First-principles data

crystal	space group	system	functional	average outward displacement of the defect's nearest neighbors [Å]	largest host-atom relaxation distance [Å]
TiRuO4	P-421m	point defect V_Ti^0, supercell of 24 atoms	r2SCAN meta-GGA	0.164	0.251